* Nb4AuSiC2 in P-6m2, No. 187, V_Si (q = 0) center, 32-atom cell: HISS DOS near E_F (about ±0.4 eV) 0.361 states/eV per atom
* AuAl in P-6m2, No. 187, In_Al center, 8.33% In: HSE12s DOS near E_F (about ±0.4 eV) 0.227 states/eV per atom
* Sc2Ru3Ni in R-3m, No. 166, Hf_Sc center, 1 in 8: HSE12s DOS near E_F (about ±0.4 eV) 0.472 states/eV per atom
* Pd2Ge in P31m, No. 157, Mn_Ge center (site 1 of 2), 1 in 9: GGA-PBEsol DOS near E_F (about ±0.4 eV) 0.350 states/eV per atom, spin polarisation near the Fermi level 12.95 %, net μ_spin per cell 4.61 μB, max. atomic spin moment m_s 3.873 μB
* TaPt2Ni in Pmmn, No. 59, Nb_Ta center, 1 in 8: GGA-PBEsol DOS near E_F (about ±0.4 eV) 0.555 states/eV per atom
* PtCu6Zn in P4/mmm, No. 123, Sn_Zn center, 1 in 4: HISS DOS near E_F (about ±0.4 eV) 0.209 states/eV per atom
* TiCoSi in P-62m, No. 189: DFT-LDA DOS near E_F (about ±0.4 eV) 0.739 states/eV per atom
* Si8C7Ge in Pmm2, neutral Si vacancy (site 4 of 6), 32-atom cell: AM05 DOS near E_F (about ±0.4 eV) 0.154 states/eV per atom
* ZrFe4Si2 in P42/mnm, No. 136: GGA-PBEsol DOS near E_F (about ±0.4 eV) 0.936 states/eV per atom, spin polarisation near the Fermi level -2.91 %, VRH shear modulus G 104.0 GPa, isotropic Young's modulus in the Voigt–Reuss–Hill (VRH) scheme 269.5 GPa, elastic constant C11 306.2 GPa, elastic constant C12 189.8 GPa
* YCu2Ga2 in I4/mmm, No. 139, Sc_Y center, 1 in 5: r²SCAN DOS near E_F (about ±0.4 eV) 0.455 states/eV per atom
* AlB2-type MoB2, Gd_Mo center, 1 in 8: r2SCAN+SOC DOS near E_F (about ±0.4 eV) 0.413 states/eV per atom, net μ_spin per cell 6.041 μB, max. atomic spin moment m_s 6.657 μB, maximum on-site orbital magnetic moment (absolute value) 0.004 μB
* Ag3Br5 in C2/m, No. 12: GGA-PBEsol DOS near E_F (about ±0.4 eV) 0.448 states/eV per atom
* ZnGa5O8 in I-4m2, No. 119, V_O (q = 0) center (next to 4 Ga), 28-atom cell: r²SCAN DOS near E_F (about ±0.4 eV) 0.035 states/eV per atom
* La2Cu4Ga3Sn in C222, Si substituting for Ga (5-fold site), 1 in 9: GGA-PBEsol DOS near E_F (about ±0.4 eV) 0.514 states/eV per atom
* Zr2Pt3Se10 in P-3m1, No. 164, As_Se center (site 4 of 5), 1 in 30: rVV10 DOS near E_F (about ±0.4 eV) 0.196 states/eV per atom
* Mn3As in P21/m, No. 11: r2SCAN+rVV10 (remark: doubtful: the run may have ended in a false, metastable or unconverged electronic or spin state) DOS near E_F (about ±0.4 eV) 0.541 states/eV per atom, spin polarisation near the Fermi level -37.13 %
* Sr6NbO8 in I4/mmm, No. 139, Cl_O center (6-fold site), 1 in 16: GGA-PBEsol DOS near E_F (about ±0.4 eV) 0.401 states/eV per atom
* Sc6Ru5Fe in C2/m, Pd substituting for Ru (site 1 of 3), 1 in 10: HSE DOS near E_F (about ±0.4 eV) 0.407 states/eV per atom, spin polarisation near the Fermi level -8.01 %, net μ_spin per cell 5.107 μB, max. atomic spin moment m_s 3.182 μB
* VFeMnGeN in Fmmm, No. 69: v2-sregTM DOS near E_F (about ±0.4 eV) 0.847 states/eV per atom, spin polarisation near the Fermi level -17.15 %, max. atomic spin moment m_s 2.516 μB
* Ti2Pt2SSe7 in P3m1, No. 156: r2SCAN+D3(BJ) DOS near E_F (about ±0.4 eV) 0.307 states/eV per atom
* Y3LuSi4 in Cm, No. 8: r²SCAN DOS near E_F (about ±0.4 eV) 0.475 states/eV per atom, VRH shear modulus G 70.94 GPa, isotropic Young's modulus in the Voigt–Reuss–Hill (VRH) scheme 170.4 GPa, mixing energy relative to YSi and LuSi in the Cmcm structure 7.188 meV/atom, Hill-averaged Poisson ratio 0.201, polycrystalline P-wave velocity 5.922 km/s
* Pd3Ag2Al in C2/m, neutral Ag vacancy (site 3 of 3), 36-atom cell: DFT-LDA DOS near E_F (about ±0.4 eV) 0.273 states/eV per atom
* fluorite-type PtAl2 in Fm-3m, Mg substituting for Al, 1 in 16: GGA-PBEsol DOS near E_F (about ±0.4 eV) 0.387 states/eV per atom
* Ti4WGe3 in C2/c, No. 15, V_Ge (q = 0) center (next to 8 Ti and 2 W), 32-atom cell: vdW-DF-cx DOS near E_F (about ±0.4 eV) 0.894 states/eV per atom